Computed values

With r²SCAN ΔSCF on r²SCAN+rVV10 geometries, we obtain for a Cl atom (in ClZr; bonded to Zr) of the adsorbed product of the step O-H* + (O)2ZrCl2* → (O)3ZrCl* + HCl (earlier: ZrCl4 binds at O-H and loses Cl as HCl, then the grafted group loses Cl as HCl to another O-H) on (0001)-oriented α-Al2O3 with its surface hydroxylated to 15.3 bridging OH per nm² (adsorbed at a surface density of 0.73 × 10¹⁴ per cm²) (remark: not checked against measurements; the product may have lower forms) a core-level Cl 2p3/2 binding-energy shift (relative to Cl bonded to Zr in gaseous ZrCl4) of -3.16 eV, an initial-state part of the Cl 2p3/2 shift (relative to Cl bonded to Zr in gaseous ZrCl4) of -2.56 eV and a final-state (screening) part of the Cl 2p3/2 shift (relative to Cl bonded to Zr in gaseous ZrCl4) of -0.60 eV.
With LAK on r²SCAN geometries, we obtain for a Ga atom (bonded to 4 O at 1.83 to 1.91 Å) in amorphous Ga-Zn oxide (Ga:Zn = 5:1) (defect-free, quenched sample 6) (remark: such values missed their lab check; a learned potential made the glass) a quadrupole coupling C_Q of ⁷¹Ga of -18.8 MHz.
Calculations on HI on Ru(0001) in the presence of preadsorbed EtCp (1.9 ligands/nm²) (supercell area of 1.59 nm²) with RPBE//rev-vdW-DF2 (remark: the same calculation in rev-vdW-DF2 missed its lab check on clean surfaces; an adsorbed state may be short-lived; the clean surface's cell may differ in width) yield a change in adsorption energy from the clean surface (positive if weaker) of 0.32 eV.
Calculations on the Cu–B complex (Cu_i–B_Si) in low quartz (silicon(IV) oxide) (net spin moment: 1 μB for charge -1, 0 μB for charge -2, metastable defect configuration for charge -2) with r²SCAN + one-dimensional multiphonon theory with HSE06 coupling (remark: one charge is never the lowest (negative U); the repulsion is overstated; such values missed their lab check badly, and real capture can be far faster) yield a direct multiphonon capture cross-section at 300 K (electron capture at charge -1) of 1e-18 cm².
Calculations on the reaction chd* → cyclo[CH2CHCHCHCHCH]* + H* on Mo(110) precovered with 1.1 PhMe per nm² (1.75 nm² cell, chd: 1,3-cyclohexadiene) with RPBE//rev-vdW-DF2 (remark: the clean surface's cell may differ in width) yield an energy of the transition state less that on the clean surface, both relative to the gas of 0.12 eV.
With PBEsol on HSE06 geometries, we obtain for the Sc–Ge complex (Sc_Zr–Ge_Zr) in monoclinic zirconium oxide (P21/c) (charge 0, spin 1/2, about C1 symmetry, nucleus: Zr with 7 O at 2.04 to 2.32 Å, 3.68 Å from the atom with the most spin) (remark: a lower, rearranged state exists; the isotropic part is numerically unsure by about 3 MHz; the isotropic part lacks core polarization) an isotropic ⁹¹Zr hyperfine coupling a of 3.60 MHz.
Calculations on an O atom (bonded to 2 In and 1 Zn; 3.67 Å from the defect) at interstitial H (charge +1; as a hydroxyl; nearest metals Ga at 2.5 Å, In at 2.6 Å, In at 2.6 Å, In at 2.9 Å and In at 3.1 Å) in amorphous InGaZnO_x (In/Ga/Zn molar ratio 5/1/3) with r2SCAN meta-GGA (remark: such values missed their lab check; a learned potential made the glass) yield a quadrupole coupling C_Q of ¹⁷O of 4.35 MHz and a field-gradient asymmetry η of 0.78.
With HSE06 hybrid DFT, we obtain for the Sr–Nb complex (Sr_Hf–Nb_Hf) in monoclinic hafnium dioxide (P21/c) (charge -2, spin 1/2, about C1 symmetry, nucleus: O with 1 Nb at 2.04 Å and 2 Hf at 2.06 to 2.12 Å, 2.04 Å from the atom with the most spin) a principal ¹⁷O hyperfine value (smallest in size) of -4.44 MHz, a principal ¹⁷O hyperfine value (middle in size) of 6.21 MHz, a principal ¹⁷O hyperfine value (largest in size) of 7.79 MHz and a core-polarization part of the isotropic ¹⁷O hyperfine coupling of 1.36 MHz.
With B3LYP-D4/C-PCM, we obtain for aqueous-phase Si(GeH3)3-OH (initial state, bond at the dash not yet attacked) a Si-O distance (bond to the leaving group) of 1.680 Å.
Calculations on gaseous Mn(NH2)(CO)3⁻ (doublet, anion of: amidotricarbonylmanganese) with ωB97X-D3(BJ) yield a Hirshfeld charge on the Mn atom of -0.04 e, a Hirshfeld charge on the amido ligand of -0.26 e, a least positive Hirshfeld charge on one carbonyl ligand of -0.24 e, a most positive Hirshfeld charge on one carbonyl ligand of -0.23 e, a Hirshfeld spin population on the Mn atom of 0.89 and a Hirshfeld spin population on the amido ligand of 0.03.
Calculations on the reaction MoF6* → MoF5* + F* on Si-terminated tetragonal MoSi2(112) precovered with 6.5 Cl per nm² (1.24 nm² cell) with rev-vdW-DF2 (remark: this method missed its lab check on clean surfaces' barriers; the surface itself rearranges; the layer rearranges into a higher form than its reference, and a lower one may exist; may include a further rebuilding of the surface; any barrier to entering the layer is left out) yield an energy of the transition state relative to the gas-phase reactant of -0.77 eV.
With r²SCAN+rVV10, we obtain for a Bi adatom on Al(111) (unreacted with the surface) (remark: this method missed its lab check) a binding energy against the free atom (positive if bound) of 2.85 eV.
With G0W0@ωB97X-D3(BJ)//ωB97X-D3(BJ), we obtain for gaseous Al(SiH3)3 (name: tris(silyl)aluminium) (remark: not checked against measurements) a binding energy of occupied level 2 (counted from the highest, with levels of like energy grouped) of 12.5 eV, a binding energy of occupied level 3 (counted from the highest, with levels of like energy grouped) of 13.0 eV, a binding energy of occupied level 4 (counted from the highest, with levels of like energy grouped) of 17.6 eV and a binding energy of occupied level 5 (counted from the highest, with levels of like energy grouped) of 18.0 eV.
Calculations on an isolated Pt adatom at a close-packed step edge of Ni(100) with transition-state theory on RPBE (remark: the same calculation in r2SCAN+rVV10 missed its lab check on barriers; the search for paths was incomplete; a saddle lies slightly off the traced path) yield a rate per path of hopping on the terrace (25 °C) of 0.00057 s⁻¹, a rate per path of hopping on the terrace (100 °C) of 0.78 s⁻¹, a rate per path of hopping on the terrace (250 °C) of 2900 s⁻¹ and a rate per path of hopping on the terrace (400 °C) of 280000 s⁻¹.
Calculations on an O atom (bonded to 2 In and 2 Ga; 3.39 Å from the defect) at an O vacancy holding one H (charge -1; as H on metal; the missing O was bonded to 1 In and 2 Ga; nearest metals Ga at 1.7 Å, In at 1.8 Å, Ga at 2.2 Å, Ga at 3.2 Å and Ga at 3.3 Å) in In-Ga-O in the amorphous phase (In:Ga at. ratio 1:5) with HSE06 on r²SCAN geometries (remark: such values missed their lab check; a learned potential made the glass; metals trap two of the electrons, and in HSE06 such forms are almost never as stable as charge +1) yield a quadrupole coupling C_Q of ¹⁷O of 2.40 MHz.
With LAK on r²SCAN geometries, we obtain for an O atom (bonded to 2 In and 2 Zn; 3.63 Å from the defect) at an O vacancy (charge +2; the missing O was bonded to 3 In and 1 Zn; nearest metals In at 2.0 Å, Zn at 2.3 Å, In at 2.4 Å, In at 2.7 Å and In at 3.5 Å) in amorphous In-Zn oxide (In:Zn = 1:3) (remark: such values missed their lab check; a learned potential made the glass; includes a lasting rearrangement of the glass) a quadrupole coupling C_Q of ¹⁷O of 1.30 MHz.
Calculations on perovskite SrHfO3 with Sr partly replaced by 1 Bi and 1 K in 8 formula units (most stable configuration found, stress-free, Pm symmetry, pseudocubic setting (a ≤ b ≤ c)) with DFT (PBEsol) (remark: not checked against measurements) yield a lattice constant a of 4.060 Å, a lattice constant b of 4.073 Å, a lattice constant c of 4.079 Å, a volume per formula unit of 67.47 Å³, a mean bond angle at the anions that join octahedra of 156.2 degrees and a largest deviation of a cell angle from 90° of 0.5 degrees.
Calculations on fcc Cu symmetric tilt Σ5 (310)/[001] GB with As solute (areal solute density 1/0.81 nm⁻²) with r2SCAN meta-GGA (remark: not checked against measurements) yield a free-surface segregation energy from a substitutional site in bulk Cu (negative if bound) (solute left where the cleavage finds it) of -1.63 eV.
Calculations on the band of the antisymmetric In-C stretch of CH3 bonded to In (one mode per cell) at the reacting site after the step InMe3 → InMe2* + Me* on clean Rh(111) surface (1.0 nm² surface cell) with r²SCAN+rVV10 (remark: not checked against measurements; the product may have lower forms) yield an infrared intensity (per cell, field normal to the surface) of 1.4 km/mol.
Calculations on Ta on Ti's site in rutile TiO2 (P42/mnm) (charge 0, spin 1/2, about C2v symmetry, nucleus: Ti with 6 O at 1.86 to 2.03 Å, 2.86 Å from the atom with the most spin, the higher in isotropic coupling's size of 2 such) with r²SCAN on HSE06 geometries (remark: the defect's images may have set the spin's place) yield a net spin on the atom (in its Voronoi cell) of 0.104 electrons.
With rev-vdW-DF2, we obtain for Si3H8 on Si-terminated C54 TiSi2(111) with preadsorbed CH3 (10.3 nm⁻²) (supercell area of 1.36 nm²) (remark: the surface itself rearranges; it may split as it lands; the layer has a lower arrangement that the search missed; may include a further rebuilding of the surface) a longest Si-H bond length within the adsorbate of 1.50 Å and a Si-Si bond length within the adsorbate of 2.35 Å.
Calculations on an N vacancy with added H and F near the interface of Si3N4 on the polar faces of GaN (1.2 Å into the amorphous Si3N4 from interface 1, the Ga face, (0001), of GaN against Si3N4) with r2SCAN meta-GGA (remark: one site in one model; the glass itself may hold the carrier; the same calculation in HSE06 missed its lab check) yield a transition level above valence band of GaN (+3/+1) of 0.82 eV.
With PBEsol on HSE06 geometries, we obtain for Ag on Ga's site in beta-Ga2O3 (C2/m) (charge +1, spin 1/2, on the Ga site with 6 O at a mean 2.00 Å, about C1 symmetry, nucleus: Ga with 6 O at 1.91 to 2.13 Å, 1.95 Å from the atom with the most spin) a quadrupole coupling eQVzz/h of ⁶⁹Ga of 8.09 MHz and a net spin on the atom (in its Voronoi cell) of -0.001 electrons.
Calculations on an H atom (neighbours In at 1.96 Å (which has 5 O), In at 2.02 Å (4 O); nearest O at 2.55 and 2.64 Å) at interstitial H (charge -1; as H on metal; nearest metals In at 2.0 Å, In at 2.0 Å, Ga at 2.6 Å, Zn at 3.2 Å and In at 3.3 Å) in amorphous In-Ga-Zn oxide (In:Ga:Zn = 2:3:1) with r2SCAN meta-GGA (remark: such values missed their lab check, which had only other elements; a learned potential made the glass; usually not the lowest form at this charge) yield a quadrupole coupling C_Q of ²H of 0.046 MHz and a field-gradient asymmetry η of 0.13.